First-principles data

Formula & Symmetry & Method & Wavelength of the reflectance dip [nm] & Reflectivity at the bottom of the spectral dip [%] \\
\hline
HfNbAu$_6$ & No. 12 & r2SCAN & 410 & 40 \\
BaCuAgAs$_2$ & No. 119 & r2SCAN & 410 & 32 \\